{"compound": "Bi₅SbTe₉", "system": "two-dimensional structure", "method": "HSEsol", "conduction band minimum below the vacuum level [eV]": 4.39}
{"compound": "NiClI", "system": "two-dimensional structure, both in-plane lattice constants changed by +1%", "method": "r²SCAN", "remark": "doubtful", "conduction band minimum below the vacuum level [eV]": 5.41}
{"compound": "BiSbTe₃", "system": "two-dimensional structure", "method": "PBEsol", "conduction band minimum below the vacuum level [eV]": 4.39}
{"compound": "Mo₃S₄Te₂", "system": "two-dimensional structure, uniaxial ε = +0.8% along the shortest lattice translation", "method": "PBEsol", "remark": "doubtful", "conduction band minimum below the vacuum level [eV]": 3.45}
{"compound": "Hf2TiSnS8", "system": "sheet, +1.5% uniaxial strain in its plane, at right angles to a shortest lattice vector", "method": "SCAN", "conduction band minimum below the vacuum level [eV]": 5.73}
{"compound": "MoSeTe", "system": "two-dimensional structure, both in-plane lattice constants changed by +3%", "method": "PBE", "remark": "doubtful", "conduction band minimum below the vacuum level [eV]": 4.59}
{"compound": "Hf₂S₃Se", "system": "two-dimensional structure, uniaxially strained in-plane by +1.5%, normal to a shortest lattice vector", "method": "HSE06@PBE", "conduction band minimum below the vacuum level [eV]": 4.69}
{"compound": "BaGeO₂", "system": "two-dimensional structure", "method": "PBE", "conduction band minimum below the vacuum level [eV]": 0.94}
{"compound": "InGa5Te5Se", "system": "sheet, +1.5% biaxial strain in its plane", "method": "RPBE", "remark": "doubtful", "conduction band minimum below the vacuum level [eV]": 3.98}
{"compound": "WO₂", "system": "two-dimensional structure", "method": "LAK", "conduction band minimum below the vacuum level [eV]": 4.90}
{"compound": "Bi₄O₃Te₃", "system": "two-dimensional structure", "method": "PBE", "conduction band minimum below the vacuum level [eV]": 4.65}
{"compound": "Al2SeS", "system": "sheet", "method": "optB88-vdW", "conduction band minimum below the vacuum level [eV]": 4.02}